DFT results

[transition-state theory on rev-vdW-DF2//r²SCAN+rVV10] amorphous Si3N4 with 4.3×10¹⁴ cm⁻² NH2 and 4.3×10¹⁴ cm⁻² NH, RuO4 adsorbed on a full inhibitor layer of HCOOH (bound by HCOOH + NH2* → CHO2* + NH3; 4.3 per nm²), less one molecule per cell,, surface cell area 1.16 nm² (remark: not checked against measurements; one patch of a glass that a learned potential made; the slab has a lower form; with estimated vibrations): Arrhenius activation energy of molecular desorption (250 °C) = 0.41 eV, log10 of the rate constant of molecular desorption in s⁻¹ (150 °C) = 10.5, log10 of the rate constant of molecular desorption in s⁻¹ (250 °C) = 11.5, log10 of the rate constant of molecular desorption in s⁻¹ (350 °C) = 12.1
[transition-state theory on r²SCAN+rVV10] bare W(110), MoCl5 adsorbed on a full inhibitor layer of hexafluoroacetylacetone (enol) (bound by Hhfac → C5HO2F6* + ½ H2; 2.0 per nm²), 1.48 nm² cell (remark: not checked against measurements; with estimated vibrations): Arrhenius activation energy of molecular desorption (400 °C) = 2.95 eV, log10 of the prefactor of molecular desorption in s⁻¹ (400 °C) = 18.7, log10 of the rate constant of molecular desorption in s⁻¹ (250 °C) = -9.8, log10 of the rate constant of molecular desorption in s⁻¹ (400 °C) = -3.4, log10 of the rate constant of molecular desorption in s⁻¹ (550 °C) = 0.6
[transition-state theory on ωB97M-V//r²SCAN+rVV10] amorphous HfO2 with 6.7 OH per nm², (cyclopentadienyl)tris(dimethylamido)hafnium adsorbed on a full inhibitor layer of benzenethiol (bound by PhSH + OH* → C6H5S* + H2O; 4.2 per nm²), 1.19 nm² cell (remark: not checked against measurements; one patch of a glass that a learned potential made; with estimated vibrations): Arrhenius activation energy of molecular desorption (250 °C) = 0.84 eV, log10 of the rate constant of molecular desorption in s⁻¹ (150 °C) = 9.1, log10 of the rate constant of molecular desorption in s⁻¹ (250 °C) = 11.0, log10 of the rate constant of molecular desorption in s⁻¹ (350 °C) = 12.3
[transition-state theory on rev-vdW-DF2//r²SCAN+rVV10] Cu2O(100) with 5.6 bridging OH/nm² (model of native copper oxide), bis(ethylcyclopentadienyl)ruthenium adsorbed on a full inhibitor layer of bis(dimethylamino)dimethylsilane (bound by SiMe2(NMe2)2 + H* → SiC4H12N* + C2H7N; 1.4 per nm²), surface cell area 1.43 nm² (remark: not checked against measurements; with estimated vibrations): Arrhenius activation energy of molecular desorption (250 °C) = 0.57 eV, log10 of the rate constant of molecular desorption in s⁻¹ (150 °C) = 11.4, log10 of the rate constant of molecular desorption in s⁻¹ (250 °C) = 12.7
[transition-state theory on rev-vdW-DF2//r²SCAN+rVV10] clean (100) surface of Si0.5Ge0.5 with p(2×2) ordering of buckled dimers, PH3 adsorbed, surface cell area 1.22 nm² (remark: not checked against measurements; one random arrangement of the alloy): Arrhenius activation energy of molecular desorption (250 °C) = 0.92 eV, log10 of the rate constant of molecular desorption in s⁻¹ (150 °C) = 4.7, log10 of the rate constant of molecular desorption in s⁻¹ (250 °C) = 6.8, log10 of the rate constant of molecular desorption in s⁻¹ (350 °C) = 8.2, log10 of the rate constant of molecular desorption in s⁻¹ (450 °C) = 9.2
[transition-state theory on r²SCAN+rVV10] bare NiSi(010), in the setting Pnma, whose b is the shortest axis, HfCl4 adsorbed, 1.13 nm² cell (remark: not checked against measurements; includes a rearrangement of the surface; the slab has a lower form): Arrhenius activation energy of molecular desorption (250 °C) = 2.11 eV, log10 of the prefactor of molecular desorption in s⁻¹ (250 °C) = 18.1, log10 of the rate constant of molecular desorption in s⁻¹ (150 °C) = -7.1, log10 of the rate constant of molecular desorption in s⁻¹ (250 °C) = -2.3, log10 of the rate constant of molecular desorption in s⁻¹ (350 °C) = 1.0, log10 of the rate constant of molecular desorption in s⁻¹ (450 °C) = 3.3
[transition-state theory on optB88-vdW//r²SCAN+rVV10] amorphous SiO2 with 4.1 OH/nm², methanethiol adsorbed, surface cell area 1.45 nm² (remark: not checked against measurements; one patch of a glass that a learned potential made; the slab has a lower form): Arrhenius activation energy of molecular desorption (250 °C) = 0.67 eV, log10 of the rate constant of molecular desorption in s⁻¹ (150 °C) = 7.5, log10 of the rate constant of molecular desorption in s⁻¹ (250 °C) = 9.1, log10 of the rate constant of molecular desorption in s⁻¹ (350 °C) = 10.1, log10 of the rate constant of molecular desorption in s⁻¹ (450 °C) = 10.8
[transition-state theory on optB88-vdW//r²SCAN+rVV10] amorphous Al2O3 with 7.2 OH/nm², bis(ethylbenzene)molybdenum adsorbed on a full inhibitor layer of (dimethylamino)trimethylsilane (bound by SiMe3(NMe2) + H* → SiC3H9* + C2H7N; 2.7 per nm²), less one molecule per cell,, surface cell area 1.11 nm² (remark: not checked against measurements; crowded by its periodic images; one patch of a glass that a learned potential made; the slab has a lower form; with estimated vibrations): Arrhenius activation energy of molecular desorption (250 °C) = 1.18 eV, log10 of the rate constant of molecular desorption in s⁻¹ (150 °C) = 4.4, log10 of the rate constant of molecular desorption in s⁻¹ (250 °C) = 7.1, log10 of the rate constant of molecular desorption in s⁻¹ (350 °C) = 8.9